Computed values

| Formula | Case | Theory | Remark | Result |
|---|---|---|---|---|
| Ag impurity in the bcc-Mo Σ3(110) twist GB | one solute atom per 0.84 nm² | r2SCAN meta-GGA | only its sign was checked against measurements | ΔW_sep per solute atom (Rice-Wang), solute at the most stable site of either fracture surface, negative for embrittlement -1.57 eV; work of separation with solute minus that without, per area (solute at the most stable site of either fracture surface) -0.30 J/m^2 |
| Zn atom at the [1-100]-axis symmetric tilt grain boundary on the (11-21) plane of hcp Ru | one solute atom per 0.84 nm² | r2SCAN meta-GGA | only its sign was checked against measurements; the host has moments that may be an artifact | ΔW_sep per solute atom (Rice-Wang), as-cleaved solute site, negative for embrittlement -1.23 eV; ΔW_sep (solute at its as-cleaved surface site) -0.24 J/m^2 |
| Ni at the Σ11 (113)[1-10] symmetric tilt grain boundary in fcc Cu | one solute atom per 0.85 nm² | DFT (PBEsol) | only its sign in r2SCAN was checked against measurements | ΔW_sep per solute atom (Rice-Wang), solute at the most stable site of either fracture surface, negative for embrittlement -0.03 eV |
| substitutional Cl on the Sc site at the Al3Sc(111)/Ru(0001) coincidence interface | one solute atom per 0.87 nm², matched at 3:13 surface cells, rotated by 16.1°, Ru strained by 2.7% and 2.7% | DFT (PBEsol) | the same calculation in r2SCAN missed its lab check; an idealized interface, with no sites tried inside the Ru; the conductor would break within itself first | Rice-Wang change in work of separation per solute atom, solute on the Al3Sc fracture surface (negative if embrittling) -1.51 eV |